Computed values

- In-Ga-O in the amorphous phase (In:Ga at. ratio 1:5), O atom (bonded to 3 Ga; 3.28 Å from the defect) at an O vacancy (charge 0; the missing O was bonded to 1 In and 2 Ga; nearest metals In at 1.8 Å, Ga at 1.8 Å, Ga at 3.0 Å, Ga at 3.1 Å and Ga at 3.5 Å): r2SCAN (remark: such values missed their lab check; a learned potential made the glass) ¹⁷O C_Q 5.51 MHz, asymmetry parameter η of the electric field gradient tensor 0.13